At the DFT-r2SCAN level, AgGaGe₂P₄ (I4̄) shows a net moment of 0.00 μB/atom.
According to r²SCAN+U, Ni₇GeO₁₂ (P1) has a net moment of 0.40 μB/atom.
According to DFT-r2SCAN, WAl (P4/nmm) has a net moment of 0.00 μB/atom.
At the r²SCAN+U level, wolframite-type NiMoO4 (P2/c) shows a net moment of 0.00 μB/atom.
At the DFT-r2SCAN level, Zr2Si (I4/mcm) shows a net moment of 0.00 μB/atom.
At the DFT-r2SCAN level, BaCaMgTe₃ (R3m) shows a net moment of 0.00 μB/atom.
According to BEEF-vdW, BaOs₄B₄ (P4₂/n) has a net moment of 0.00 μB/atom.
At the DFT-HSE06 level, sillenite-type Bi₁₂GeO₂₀ shows a net moment of 0.00 μB/atom.
According to r²SCAN+U+rVV10, Rb₂WOF₆ (Cm) has a net moment of 0.00 μB/atom.
At the DFT-r2SCAN level, Lu₂ScGaO₆ (P2₁/c) shows a net moment of 0.00 μB/atom.
According to r²SCAN+U, NpWO₆ (Pc) has a net moment of 0.00 μB/atom.
At the r²SCAN+rVV10 level, CdSbAs (I2₁2₁2₁) shows a net moment of 0.00 μB/atom.
According to DFT-PBEsol, neodymium metaborate (C2/c) (remark: 4f moments left out) has a net moment of 0.00 μB/atom.
At the DFT-r2SCAN level, PbBe₁₅O₁₆ (P3) shows a net moment of 0.00 μB/atom.
At the r²SCAN+rVV10 level, PbBi₃ (R3̄m) shows a net moment of 0.00 μB/atom.
According to DFT-HSE06, Be₅Si₂N₆ (C2/c) has a net moment of 0.00 μB/atom.